formula	space group	case	method	remark	result
InGaAl2O6	C2/c, No. 15	-	hybrid DFT (HSE06)	-	ΔHf -2.4 eV per atom
Ir2Ga2Sn(112) surface	Pcca, No. 54	-	DFT (r2SCAN)	-	work function φ 4.5 eV
Ba8Hf3Ta4O24(100) surface	I4/mmm, No. 139	-	DFT (r2SCAN)	-	surface energy σ 1.3 J m-2
Mn3Al4	Immm	-	DFT (r2SCAN)	-	atomic volume 14 A^3/atom
Ga3F8	C2/m	-	DD-r2SCANH with spin-orbit coupling	-	calculated VBM–CBM gap 8.7 eV
MgCo8CdB8(001) surface	Pmmn, No. 59	-	RPBE	-	O adsorption energy (RPBE) 0.63 eV
Pd2AuIn	I4/mmm, No. 139	-	DFT (r2SCAN)	-	magnetic moment 0.0 μB/atom
NiVO3	P-1	-	r2SCAN+U	-	compression modulus 198 GPa
ScHfO3F	P2_1/c, No. 14	-	DFT (r2SCAN)	-	ΔHf -3.9 eV per atom
ZrTi2N3	P3_112, No. 151	-	DFT (r2SCAN)	-	shear modulus of elasticity 173 GPa; tensile modulus 429 GPa
Mg2Nb2C	P-3m1	-	DFT (r2SCAN)	-	ΔHf -0.3 eV per atom
Co5Ni2Pt5(113) surface	P4/mmm, No. 123	-	DFT (r2SCAN)	-	surface energy σ 1.8 J m-2
Sc2AsSe(10-14) surface	R-3m, No. 166	-	DFT (r2SCAN)	-	work function φ 3.3 eV
ZrNb6Al5	P6/mmm	-	DFT (r2SCAN)	the magnetic order is undecided	maximum local magnetic moment 0.24 μB; magnetization 0.00 T; magnitude of the spin polarisation of the Fermi-level density of states 0.00 %; ferromagnetic stabilization energy relative to the lowest competing magnetic order -1 meV per magnetic atom
Ni6AuGe	P4/mmm, No. 123	-	DFT (r2SCAN)	-	compression modulus 202 GPa
K6Tl3Hg10VS20	C2, No. 5	-	r2SCAN+rVV10	-	atomic volume 27 A^3/atom
Ca4YTe5	I4/mmm, No. 139	neutral vacancy on the tellurium sublattice, in the tellurium-rich limit	r2SCAN+rVV10	-	formation enthalpy 4.4 eV
FeNi2	P-3m1, No. 164	-	DFT (r2SCAN)	-	atomic volume 11 A^3/atom
Ba13Nb14O42	P-1, No. 2	-	DFT (r2SCAN)	-	volumetric mass density 6.53 g/cc; formation energy with respect to competing phases 0 meV atom⁻¹; atomization energy per atom 6.54 eV per atom; density of states at the Fermi level 0.24 per eV per atom
NaTcO4	Cmcm	-	DFT (r2SCAN)	-	ΔHf -1.8 eV per atom
CuMg14CdO16	Pmmm, No. 47	-	r2SCAN+U	-	atomic volume 10 A^3/atom
Al15Ti8O36(AsO4)	Pm, No. 6	-	hybrid DFT (HSE06)	-	magnetic moment 0.0 μB/atom
SbO(AsO4)	P2_12_12_1, No. 19	-	DFT (r2SCAN)	-	shear modulus of elasticity 46 GPa; tensile modulus 112 GPa
Ti6ON(0001) surface	P-31c, No. 163	-	RPA, on RPBE's structures	-	RPA adsorption energy of CO -2.84 eV